crystal  system  functional  remark  result
adatom of tantalum on the C40 TaSi<sub>2</sub>(10-11) surface whose outermost layer is silicon  surface atoms displaced to the lowest-energy structure found in the as-cut cell  r²SCAN  not checked against measurements; its lowest form is Ta on Si's site plus Si adatom; a lower path may exist  Vineyard attempt frequency along [010] 0.43 THz; imaginary frequency at the top of the migration barrier along [010], given as a positive number 2.5 THz
the Hf adatom on Al/Hf-terminated CrB-type HfAl(001)  ideal cut  r²SCAN  not checked against measurements; its lowest form is Hf on Al's site plus Al adatom; a lower path may exist; uses lower magnetic states in which it wasn't relaxed; this ideal face wouldn't be stable in equilibrium  attempt frequency ν<sub>0</sub> (Vineyard) across [100] 27 THz; size of the imaginary frequency along the reaction coordinate at the transition state, jump across [100] 1.1 THz
Si-site vacancy at the Rh/Si-terminated surface of the MnP-type RhSi(010) slab  ideal bulk-truncated surface  r²SCAN  not checked against measurements; a lower path may exist  Vineyard attempt frequency along [100] 47 THz; imaginary frequency at the top of the migration barrier along [100], given as a positive number 4.1 THz
Al vacancy on Al-terminated θ-CuAl2(110)  surface atoms displaced to the lowest-energy structure found in the as-cut cell  r²SCAN  not checked against measurements; the path runs obliquely to this direction  attempt frequency ν<sub>0</sub> (Vineyard) across [1-11] 5.4 THz; size of the imaginary frequency along the reaction coordinate at the transition state, jump across [1-11] 2.0 THz
isolated Ir adatom on an (111)-oriented fcc Ir surface  ideal bulk-truncated surface  r²SCAN  not checked against measurements; uses lower magnetic states in which it wasn't relaxed  attempt frequency ν<sub>0</sub> from Vineyard's formula 2.9 THz; imaginary-mode frequency magnitude ν<sub>i</sub> at the TS 2.0 THz
Au vacancy on Au-terminated fluorite AuAl2(100)  unreconstructed surface, lowest-energy termination  r²SCAN  not checked against measurements; its lowest form is 2 × Au vacancy plus Au on Al's site plus Al adatom; a lower path may exist; this ideal face wouldn't be stable in equilibrium  attempt frequency ν<sub>0</sub> from Vineyard's formula 2.1 THz; imaginary-mode frequency magnitude ν<sub>i</sub> at the TS 3.1 THz
atomic Al adsorbed on the Ca-terminated (111) surface of Al<sub>2</sub>Ca (Strukturbericht C15)  surface atoms displaced to the lowest-energy structure found in the as-cut cell  r²SCAN  not checked against measurements; uses lower magnetic states in which it wasn't relaxed; this form of the face wouldn't be stable in equilibrium  attempt frequency ν<sub>0</sub> from Vineyard's formula 4.1 THz; imaginary-mode frequency magnitude ν<sub>i</sub> at the TS 2.3 THz
Si adatom on Ni/Si-terminated fluorite NiSi2(331)  unreconstructed surface, lowest-energy termination  r²SCAN  not checked against measurements; this ideal face wouldn't be stable in equilibrium  Vineyard attempt frequency along [-110] 3.5 THz; imaginary frequency at the top of the migration barrier along [-110], given as a positive number 3.7 THz
the Sc adatom on Al/Sc-terminated L12 Al3Sc(211)  ideal cut, lowest-energy termination  r²SCAN  not checked against measurements; a lower path may exist; uses lower magnetic states in which it wasn't relaxed  attempt frequency ν<sub>0</sub> (Vineyard) across [01-1] 70 THz; size of the imaginary frequency along the reaction coordinate at the transition state, jump across [01-1] 2.1 THz
Al-site vacancy at the Al/Cu-terminated (001) facet of CuAl (C2/m)  ideally cut from the bulk at the most stable terminating plane, unit-cell β of 125°  r²SCAN  not checked against measurements; its lowest form is Cu vacancy plus Cu on Al's site  Vineyard attempt frequency along [0-10] 29 THz; imaginary frequency at the top of the migration barrier along [0-10], given as a positive number 1.6 THz
single Si adatom on the Ru/Si-terminated surface of the CsCl-type RuSi(110) slab  ideal bulk-truncated surface  r²SCAN  not checked against measurements  Vineyard attempt frequency along [001] 1.2 THz; imaginary frequency at the top of the migration barrier along [001], given as a positive number 3.0 THz
single Ta adatom on the Si/Ta-terminated surface of the CuAl<sub>2</sub>-type Ta<sub>2</sub>Si(110) slab  unreconstructed surface, lowest-energy termination  r²SCAN  not checked against measurements; its lowest form is Ta on Si's site plus Si adatom; this ideal face wouldn't be stable in equilibrium  attempt frequency ν<sub>0</sub> (Vineyard) across [001] 40 THz; size of the imaginary frequency along the reaction coordinate at the transition state, jump across [001] 1.9 THz
adatom of aluminum on the Al–Ru-terminated (112) facet of Ru<sub>2</sub>Al<sub>3</sub> in the Os<sub>2</sub>Al<sub>3</sub> structure  unreconstructed surface, lowest-energy termination  r²SCAN  not checked against measurements; a lower path may exist; uses lower magnetic states in which it wasn't relaxed; this ideal face wouldn't be stable in equilibrium  attempt frequency ν<sub>0</sub> (Vineyard) across [-110] 38 THz; size of the imaginary frequency along the reaction coordinate at the transition state, jump across [-110] 2.5 THz